First-principles data

[PET-OMat-S (machine-learned potential)] NbV2MoO6 in R3 (remark: doubtful: it relaxed to a cell whose proportions differ from the given one's by over 8%): elastic constant C44 = 106.8 GPa, highest zone-centre vibration of the computed cell = 670.2 cm⁻¹, energy of mixing from V3MoO6 and Nb3MoO6 in the R3 structure = -58.83 meV/atom, Poisson's ratio (Hill average) = 0.298, longitudinal speed of sound in a polycrystal = 6.859 km/s, transverse speed of sound in a polycrystal = 3.682 km/s
[MEAM (force field)] Mn2Fe3Co3 in R-3m: elastic constant C44 = 58.95 GPa, highest zone-centre vibration of the computed cell = 310.1 cm⁻¹, energy of mixing from MnFe3 and MnCo3 in the R-3m structure = -56.49 meV/atom, Poisson's ratio (Hill average) = 0.346, longitudinal speed of sound in a polycrystal = 5.932 km/s, transverse speed of sound in a polycrystal = 2.878 km/s
[PBEsol] In3P2Sb in P3m1 (remark: doubtful): elastic constant C44 = 22.66 GPa, Poisson's ratio (Hill average) = 0.326, Vickers hardness (empirical estimate) = 3.340 GPa, longitudinal speed of sound in a polycrystal = 4.071 km/s, transverse speed of sound in a polycrystal = 2.066 km/s, elastic Debye temperature = 226.5 K
[EAM (force field)] CoPd2Ni2 in I4mm: elastic constant C44 = 82.71 GPa
[MACE-MPA-0+D3(BJ) (machine-learned potential)] NiTiCl6 in R3: elastic constant C44 = 3.10 GPa, Poisson's ratio (Hill average) = 0.268
[PBE+D3(BJ)] PtAsBr in P3m1: elastic constant C44 = 16.46 GPa
[MEAM (force field)] MnFe2 in P-3m1: elastic constant C44 = 62.99 GPa, Poisson's ratio (Hill average) = 0.277, longitudinal speed of sound in a polycrystal = 5.685 km/s, transverse speed of sound in a polycrystal = 3.159 km/s, elastic Debye temperature = 458.6 K
[SevenNet-l3i5 (machine-learned potential)] MgCdZnO3 in P3m1: elastic constant C44 = 51.51 GPa
[PET-OMat-S+D3(BJ) (machine-learned potential)] BiSbSe2S in R3m: elastic constant C44 = 19.87 GPa, highest zone-centre vibration of the computed cell = 244.6 cm⁻¹, energy of mixing from BiSbS3 and BiSbSe3 in the R3m structure = 16.10 meV/atom
[PET-OMat-S (machine-learned potential)] Sr3AlN3 in P63/m: elastic constant C44 = 36.56 GPa, Poisson's ratio (Hill average) = 0.250, longitudinal speed of sound in a polycrystal = 5.037 km/s, transverse speed of sound in a polycrystal = 2.908 km/s, elastic Debye temperature = 356.6 K
[SevenNet-0 (machine-learned potential)] LaMnAs in P4/nmm: elastic constant C44 = 14.12 GPa
[PET-OMat-S (machine-learned potential)] PtNiSi in I-4m2: elastic constant C44 = 54.64 GPa, Poisson's ratio (Hill average) = 0.398, longitudinal speed of sound in a polycrystal = 4.630 km/s, transverse speed of sound in a polycrystal = 1.908 km/s, elastic Debye temperature = 265.9 K
[PET-OMat-S (machine-learned potential)] Hf2TiC3 in P-3m1: elastic constant C44 = 169.9 GPa
[PET-OMat-S (machine-learned potential)] TiNiSi4 in R-3m: elastic constant C44 = 88.76 GPa
[SevenNet-0 (machine-learned potential)] copper aluminum ditelluride in P3m1: elastic constant C44 = 13.85 GPa, Poisson's ratio (Hill average) = 0.354
[SevenNet-0 (machine-learned potential)] Hf2ZrCN2 in I4mm: elastic constant C44 = 89.41 GPa
[PET-OMat-S (machine-learned potential)] NbVC in P3m1: elastic constant C44 = 55.69 GPa, Poisson's ratio (Hill average) = 0.338, longitudinal speed of sound in a polycrystal = 6.711 km/s, transverse speed of sound in a polycrystal = 3.322 km/s, elastic Debye temperature = 476.8 K
[PBE] Ga3AlAs3Sb in P3m1 (remark: doubtful): elastic constant C44 = 28.04 GPa, Poisson's ratio (Hill average) = 0.295, Vickers hardness (empirical estimate) = 4.151 GPa, longitudinal speed of sound in a polycrystal = 4.453 km/s, transverse speed of sound in a polycrystal = 2.401 km/s, elastic Debye temperature = 271.6 K
[PET-MAD-S 1.6 (machine-learned potential)] PtIr2Au3 in P4mm: elastic constant C44 = 32.63 GPa, highest zone-centre vibration of the computed cell = 203.1 cm⁻¹
[PET-OMat-S (machine-learned potential)] TiCrC2 in R-3m: elastic constant C44 = 186.0 GPa, Poisson's ratio (Hill average) = 0.210, longitudinal speed of sound in a polycrystal = 9.054 km/s, transverse speed of sound in a polycrystal = 5.482 km/s, elastic Debye temperature = 858.0 K
[SevenNet-0 (machine-learned potential)] chalcopyrite magnesium silicon arsenide in I-42d: elastic constant C44 = 23.47 GPa, Poisson's ratio (Hill average) = 0.348, longitudinal speed of sound in a polycrystal = 4.937 km/s, transverse speed of sound in a polycrystal = 2.381 km/s, elastic Debye temperature = 275.7 K
[PBE] Cd5SSe2Te2 in R3m (remark: doubtful): elastic constant C44 = 12.25 GPa, Poisson's ratio (Hill average) = 0.351, longitudinal speed of sound in a polycrystal = 3.331 km/s, transverse speed of sound in a polycrystal = 1.595 km/s, elastic Debye temperature = 168.9 K
[SevenNet-l3i5+D3(BJ) (machine-learned potential)] Zn5S2Se2Te in I-4m2: elastic constant C44 = 31.68 GPa, Poisson's ratio (Hill average) = 0.352, longitudinal speed of sound in a polycrystal = 4.407 km/s, transverse speed of sound in a polycrystal = 2.107 km/s, elastic Debye temperature = 250.1 K
[Stillinger-Weber (force field)] Hg4ZnSe5 in R3m: elastic constant C44 = 16.51 GPa, Poisson's ratio (Hill average) = 0.338, longitudinal speed of sound in a polycrystal = 3.227 km/s, transverse speed of sound in a polycrystal = 1.597 km/s, elastic Debye temperature = 178.0 K